DFT results

Within rev-vdW-DF2, N₂ adsorbed on the Mo(110) surface with 2.3 preadsorbed Cp ligands per nm² (1.75 nm² cell) is found to have a Bader charge on the adsorbate (net) of -1.50 e, a ΔΦ (after minus before adsorption) of 0.14 eV and a highest harmonic vibrational frequency of the adsorbate of 1055 cm⁻¹. Within DD-PBE0 on HSE06 geometries, the Sc–Al complex (Sc_Si–Al_Si) in 4H-CSi in P6₃mc (4H polytype, charge -1, spin 1/2, on the hexagonal site of Si and the quasi-cubic site of Si, about Cs symmetry, nucleus: Al with 4 C at 1.95 to 1.99 Å, part of the defect, 1.99 Å from the atom with the most spin) is found to have a quadrupole coupling constant CQ(²⁷Al) of 5.99 MHz and an integrated spin magnetization in the atom's Voronoi volume of 0.008 electrons.